Calculated properties

| formula | space group | system | functional | remark | energy of the lowest plasmon for the best-conducting or the mean polarisation [eV] |
|---|---|---|---|---|---|
| Sc2Au | Pnma, No. 62 | wavelength: 633, thickness: 10 | PBEsol, for the best-conducting or the mean polarisation | above a zero of ε1 at 0.63 eV that is too damped to count | 13.26 |